First-principles data

compound & symmetry & case & theory & remark & result \\
\hline
tetragonal NpOBr & P4/nmm & - & rev-vdW-DF2 & - & mean atomic volume 19 Å³ per atom \\
orthorhombic Ba$_{3}$ZrTi$_{2}$O$_{9}$ & Amm2 & F$_{\mathrm{O}}$ (next to 1 Ti), 1 out of 18 & r2SCAN+D3(BJ)-ATM & doubtful: the moment doesn't fit the electron count, so bands are partly filled on this k-mesh & total spin moment m$_{s}$ of the cell 0.875 μB; largest local spin magnetic moment μ$_{spin}$ 0.274 μB \\
orthorhombic YSO & Cmce & - & HSE & - & lattice parameter a 12.42 angstrom; b lattice parameter 5.646 angstrom; unit cell dimension c 5.643 angstrom \\
monoclinic AgTeI & C2/m & (010) face, 6.3 Å thick & GGA-PBEsol & - & γ$_{surf}$ 0.4 J/m^2 \\
orthorhombic MgSnS$_{2}$ & Pmmm & S$_{\mathrm{i}}^{0}$, 24-atom supercell, referenced to the pure elements & LAK & doubtful: it includes the strain energy of another functional's geometry & E$_{form}$ 1.2 eV \\
cubic SrIn$_{5}$ & F$\bar{4}$3m & In$_{\mathrm{i}}^{0}$, supercell size: 24 atoms, chemical potential limit: In-rich & GGA-PBEsol & doubtful & E$_{form}$ 0.2 eV \\
cubic Laves phase TiCo$_{2}$ & - & Hf$_{\mathrm{Co}}$, 1 out of 16 & optB86b-vdW & - & electronic density of states near the Fermi level (within about 0.4 eV) 1.428 states/eV per atom \\
monoclinic Cd$_{2}$Zn$_{4}$STe$_{2}$Se$_{3}$ & Cm & - & Stillinger-Weber (force field) & - & G$_{VRH}$ 32.32 GPa; E$_{Hill}$ 83.51 GPa; Γ-point frequency of the computational cell's topmost phonon branch 410.1 cm^-1; mixing enthalpy with respect to Cm Cd$_{2}$Zn$_{4}$STe$_{5}$ and Cm Cd$_{2}$Zn$_{4}$SSe$_{5}$ -0.001 meV atom⁻¹; ν$_{VRH}$ 0.292; longitudinal sound speed in the polycrystalline material 4.506 km s⁻¹ \\
Au$_{4}$Ag$_{5}$In & - & (100) slab, slab thickness of about 7 Å, indexed in the ordered cell, Ag atoms nearest the surface replaced with Cu & GGA-PBEsol & - & average nearest-neighbor distance ⟨d$_{NN}$⟩ 2.659 angstrom; vertical height h between the lowest and highest atoms 5.461 angstrom; nearest-neighbour distance from a substitution site to the rest of the slab 2.570 angstrom \\
Ga5N2P2As & Imm2 & C substituting for N (site 2 of 2), 1 in 10 & r²SCAN & - & lattice parameter a 3.634 angstrom; b lattice parameter 3.617 angstrom; unit cell dimension c 25.36 angstrom; mean distance between the dopant and its 4 nearest neighbours 2.028 angstrom; change in average atomic volume 0.300 % \\
monoclinic MgPbS$_{2}$ & C2/m & (100) face, 5.6 Å thick & r²SCAN & - & electron affinity 2.7 eV \\
hexagonal Nb$_{2}$RhAl$_{3}$ & P6$_{3}$/mmc & (10$\bar{1}$0) face, 9.0 Å thick & GGA-PBEsol & - & calculated bandgap 0.0 eV \\
tetragonal Ta$_{5}$Mo & P4/mmm & (110) face, 6.9 Å thick & HISS & doubtful: it includes the strain energy of another functional's geometry & γ$_{surf}$ 2.9 J/m^2 \\
cubic MnNi$_{3}$Te$_{4}$ & P$\bar{4}$3m & - & GGA-PBEsol & not the ground state; doubtful: the run may have ended in a false, metastable or unconverged electronic or spin state & mean atomic volume 21 Å³ per atom \\
rhombohedral Sc$_{8}$Ge$_{3}$BiTe$_{4}$ & R$\bar{3}$m & V$_{\mathrm{Te}}^{0}$ (site 2 of 2), 32-atom supercell, referenced to the pure elements & HSE & doubtful: it includes the strain energy of another functional's geometry & E$_{form}$ 4.0 eV \\
cubic Cr$_{15}$Ge & Pm$\bar{3}$m & - & r²SCAN & doubtful & electronic density of states near the Fermi level (within about 0.4 eV) 0.428 states/eV per atom; electron spin polarization in an energy window around E$_{F}$ -31.71 %; largest local spin magnetic moment μ$_{spin}$ 2.675 μB \\
Y2Pd3AgAl4 & P-4m2 & - & LAK & - & electronic density of states near the Fermi level (within about 0.4 eV) 0.562 states/eV per atom \\
Cu8In & I4/mmm & (100) surface, 7.8 Å film & GGA-PBEsol & - & γ$_{surf}$ 1.7 J/m^2 \\
trigonal Ta$_{2}$MoSe$_{4}$Te$_{2}$ & P3m1 & Ta$_{\mathrm{Mo}}^{0}$, 36-atom supercell & v2-sregTM & doubtful: the cells may differ in a second way, such as a distortion that only some of them made, so their differences needn't come from the stated change & electronic density of states near the Fermi level (within about 0.4 eV) 0.573 states/eV per atom \\
trigonal Hf$_{5}$NbAl$_{2}$C$_{4}$ & P3m1 & - & GGA-PBEsol & - & lattice parameter a 3.237 angstrom; unit cell dimension c 19.36 angstrom \\
NbPt2Se2STe3 & Cm & - & rev-vdW-DF2 & - & electronic density of states near the Fermi level (within about 0.4 eV) 0.566 states/eV per atom; mixing enthalpy with respect to Cm NbPt$_{2}$Se$_{3}$Te$_{3}$ and Cm NbPt$_{2}$S$_{3}$Te$_{3}$ -20.45 meV atom⁻¹ \\
tetragonal CaMnFeSi$_{2}$ & I$\bar{4}$m2 & (100) face, 3.8 Å thick & HISS & - & largest local spin magnetic moment μ$_{spin}$ 4.154 μB \\
hexagonal VW$_{2}$CN$_{2}$ & P$\bar{6}$m2 & - & BEEF-vdW & - & electronic density of states near the Fermi level (within about 0.4 eV) 0.380 states/eV per atom \\
triclinic ReSTe & P$\bar{1}$ & - & PET-MAD-S 1.6+D3(BJ) (machine-learned potential) & - & lowest zone-center optical phonon frequency (negative if imaginary) 103.2 cm^-1 \\